DFT results

formula & symmetry & theory & result & measured \\
\hline
rubidium calcium protactinium selenide (Rb₂CaPaSe₄) & No. 10 & r2SCAN+rVV10 & Rb 4p orbital occupancy per atom 6.0; rubidium 4p band centre (filled states only, valence band top at zero) -11.83 eV; Pa 6d orbital occupancy per atom 2.4; Pa 5f orbital occupancy per atom 1.8; protactinium 5f band centre (filled states only, valence band top at zero) -0.98 eV; Se 4p orbital occupancy per atom 4.9 & - \\
Ag5Au5Zn2 & C2/m & r²SCAN & Fermi-level DOS projected onto Ag 4d orbitals (per eV per Ag atom) 0.043; Fermi-level DOS projected onto Au 5d orbitals (per eV per Au atom) 0.070; Fermi-level DOS projected onto Zn 3d orbitals (per eV per Zn atom) 0.005 & - \\
Dy2Co2Al & Immm & r²SCAN & worst-axis ρ$_{0λ}$ 24.0 ×10⁻¹⁶ Ω m² & - \\
NbVMoO$_6$ & C2/c & r2SCAN+U shifted to the HSE06 gap & refractive index along the b axis at 589 nm 2.70; real part of the refractive index at 589 nm with the electric field 32° off the a axis 2.85; n(589 nm) at 33° from c 3.39 & - \\
NaH2Cl3 & P21/m & r2SCAN+rVV10 & effective mass of electrons at an angle of 21° to the normal of the (100) plane 0.52 m_e; electron effective mass along b 0.53 m_e; m$_e$* (4° from [101]) 0.57 m_e & - \\
Sr2MgAg6 & P-3m1 & r²SCAN & ε″ (interband, 3 eV) 2.6; ε″ (interband, 5 eV) 3.1 & - \\
NbCrSi & Pnma & r²SCAN & Fermi-level DOS projected onto Nb 4d orbitals (per eV per Nb atom) 0.34; Fermi-level DOS projected onto Cr 3d orbitals (per eV per Cr atom) 0.31; Fermi-level DOS projected onto Si 3p orbitals (per eV per Si atom) 0.053 & - \\
tin monosulfide (SnS) & Cmcm & r2SCAN+rVV10 & formation enthalpy -0.41 eV per atom & SnS (Pnma): formation enthalpy = -105 kJ/mol \\